DFT results

## Al3GaZn5MgO12 [Cm, no. 8]
r²SCAN+D3(BJ)-ATM results
remark: doubtful: it includes the strain energy of another functional's geometry
E_mix (ref. Zn6GaAl3O12 and Mg6GaAl3O12, both Cm): 0.260 meV/atom